First-principles data

Crystal  Symmetry  System  Theory  Remark  Result
GeScBiSe2Te2  Pmm2  -  PBEsol  -  calculated band gap 0.0 eV
ZrHf3S8  C2/m  freestanding sheet, 1-layer-thick film  PBE+D3(BJ)  -  mean nearest-neighbour distance 2.547 Å; vertical height h between the lowest and highest atoms 2.923 Å; lattice constant a 3.628 Å; b 12.55 Å
YBiGa2O6  R3  -  PBEsol  doubtful: it includes the strain energy of another functional's geometry  ΔE_mix vs. R3c BiGaO3 and R3c YGaO3 9.500 meV atom⁻¹
TaScBa2S6(11-20) surface  R-3  film thickness 3.5 Å  PBE  -  E_vac − E_CBM 5.3 eV